Simulation summary

Formula  Symmetry  Theory  Electronic contribution to the dielectric constant from r2SCAN
AgZnGaSe3  C2221  r2SCAN  7.37
benjaminite (Ag3Bi7S12)  -  r2SCAN  13.77